Simulation summary

PBEsol run on orthorhombic Cs2UO4 (space group Cmmm), neutral O vacancy defect (4-fold site), calculated in a cell of 28 atoms finished: net magnetic moment of the simulation cell (spin only) = 2 μB, maximum local spin moment = 0.388 μB
HISS run on (100) orthorhombic RbCuO2 surface (space group Cmcm), thickness t = 4.9 Å (remark: doubtful: it includes the strain energy of another functional's geometry) finished: surface energy = 0.2 J/m²